Computed values

When Mg7Fe(O2)8 (R-3, rhombohedral) is calculated with r2SCAN (remark: the magnetic order is undecided), the net magnetic moment is 0.17 μB/atom. We ran HSE06+D3 on BeGeP2 (I-42d) and found that its net magnetic moment is 0.00 μB/atom.